ordered CoNiAs₀.₅P₀.₅ (Imma) by DFT-PBEsol (remark: doubtful: the average over energy may be far from the value at the Fermi level itself, and can even change the other way) => DOS near EF (about ±0.4 eV) 0.455 states/eV per atom
VAg4 (C2/m) by DFT-r2SCAN => DOS near EF (about ±0.4 eV) 0.466 states/eV per atom, modulus of rigidity (Hill average) 38.73 GPa, E_VRH 103.4 GPa, ω_max(Γ) of the simulation cell 194.4 cm^-1, max. atomic spin moment ms 2.735 Bohr magnetons, Poisson's ratio from the Hill-averaged bulk and shear moduli 0.335
YTa₃Al₈ (R3m), using the YZr₃Al₈ cell parameters by DFT-HSE06 => DOS near EF (about ±0.4 eV) 0.421 states/eV per atom
Sn4Ge3Pb2Si (R3m) by rev-vdW-DF2 => DOS near EF (about ±0.4 eV) 0.202 states/eV per atom
Mn₄Rh₄BiSb₃ (P4̄3m) by DFT-PBEsol => DOS near EF (about ±0.4 eV) 0.647 states/eV per atom, DOS spin polarization near EF 15.81 %, modulus of rigidity (Hill average) 32.40 GPa, E_VRH 89.50 GPa, ω_max(Γ) of the simulation cell 224.9 cm^-1, max. atomic spin moment ms 3.557 Bohr magnetons
ordered PtS₀.₂₅Se₁.₇₅ (P3m1) by optB88-vdW => DOS near EF (about ±0.4 eV) 0.225 states/eV per atom
SnGe3 (Pmn21) by AM05 => DOS near EF (about ±0.4 eV) 0.082 states/eV per atom
TiTa3Zr2N6 (R32) by DFT-PBEsol => DOS near EF (about ±0.4 eV) 0.384 states/eV per atom, modulus of rigidity (Hill average) 176.3 GPa, E_VRH 445.4 GPa, single-crystal elastic constant C11 577.0 GPa, single-crystal elastic constant C12 190.8 GPa, single-crystal elastic constant C13 167.2 GPa